Task: estimate the rVV10 result for monoclinic tantalum titanium tin selenide TaTi2Sn2Se10 (space group C2/m).
Answer: E_form -0.67 eV per atom

Q: What does r²SCAN give for monoclinic PbSn3Ca2Sr2Te8 (space group C2/m)?
A: The E_form is -1.11 eV per atom.

Q: What does PET-OMat-S (machine-learned potential) give for tetragonal AuAgRh2Ba4N2 (space group I4/mmm)?
A: The E_form is -0.54 eV per atom.

Q: What does SevenNet-0 (machine-learned potential) give for tetragonal V-Pd-Au compound V2PdAu5 (space group I4/mmm)?
A: The E_form is 0.00 eV per atom.

Q: What does GGA-PBEsol give for tetragonal V-Rh-Pt compound V3Rh2Pt (space group P4/mmm)?
A: The E_form is -0.44 eV per atom.

Task: estimate the r2SCAN+D3(BJ)-ATM result for wolframite-type scandium niobate (space group P2/c).
Answer: E_form -3.39 eV per atom

Task: estimate the r²SCAN result for orthorhombic titanium iridium germanide TiIrGe (space group Pnma).
Answer: E_form -0.78 eV per atom

Task: estimate the MACE-MPA-0 (machine-learned potential) result for trigonal Ru-Co compound Ru2Co (space group P-3m1).
Answer: E_form 0.17 eV per atom

Task: estimate the MS-PBEl result for orthorhombic Sr-In-Sn compound SrInSn4 (space group Immm) (remark: doubtful: it includes the strain energy of another functional's geometry).
Answer: E_form -0.30 eV per atom

Task: estimate the TPSS result for orthorhombic vanadium cobalt silicide VCoSi (space group Pnma) (remark: doubtful: it includes the strain energy of another functional's geometry).
Answer: E_form -0.63 eV per atom

Task: estimate the PET-OMAD-S (machine-learned potential) result for rhombohedral Hg3CdSe3Te (space group R3m).
Answer: E_form -0.26 eV per atom

Q: What does r2SCAN+D3(BJ)-ATM give for tetragonal Cu2BeSiTe4 (space group I-42m)?
A: The E_form is -0.17 eV per atom.

Q: What does r²SCAN give for orthorhombic Ag2SiS3 (space group Cmc2_1)?
A: The E_form is -0.47 eV per atom.

Task: estimate the HSE result for monoclinic iron titanium silicide FeTi2Si2 (space group C2/m) (remark: doubtful: it includes the strain energy of another functional's geometry).
Answer: E_form -0.53 eV per atom

Q: What does WC give for K2InGaS4 (space group Pc) (remark: doubtful: it includes the strain energy of another functional's geometry)?
A: The E_form is -1.04 eV per atom.

Task: estimate the DFT-LDA result for an ultrathin sheet of rhombohedral SrGe2As2 (space group R-3m) (1 layer).
Answer: E_form -0.30 eV per atom

Task: estimate the HSE06+D3(BJ) result for monoclinic Sn3TiS5Se3 (space group Pm).
Answer: E_form -0.74 eV per atom

Task: estimate the DFT-LDA result for trigonal GaIn4B3Sb8 (space group P3m1).
Answer: E_form 0.31 eV per atom

Q: What does WC give for tetragonal Fe-Co-Ni compound Fe6CoNi3 (space group P4mm) (remark: doubtful: it includes the strain energy of another functional's geometry)?
A: The E_form is 0.01 eV per atom.

Task: estimate the r²SCAN result for YAP (yttrium orthoaluminate).
Answer: E_form -3.65 eV per atom
Measurements on it find a formation enthalpy of -1813.4 kJ/mol (perovskite, 298 K).

Task: estimate the DFT-LDA result for tetragonal ordered BaSe0.75Te0.25 (space group I4/mmm) (remark: doubtful: it includes the strain energy of another functional's geometry).
Answer: E_form -1.97 eV per atom

Task: estimate the MACE-MPA-0 (machine-learned potential) result for orthorhombic MgCa3S2O2 (space group Cmmm).
Answer: E_form -2.19 eV per atom

Task: estimate the GGA-PBEsol result for orthorhombic lithium thioantimonate (Li3SbS4) (space group Pmn2_1).
Answer: E_form -0.85 eV per atom

Q: What does GGA-PBEsol give for orthorhombic Ti-Cu-Ag compound TiCu3Ag5 (space group Imm2)?
A: The E_form is 0.13 eV per atom.